trigonal PtRuF$_{6}$ (P312) / MACE-MPA-0 (machine-learned potential) / wavenumber of the lowest-lying optical phonon at the Brillouin zone centre (negative if imaginary): 79.98 1/cm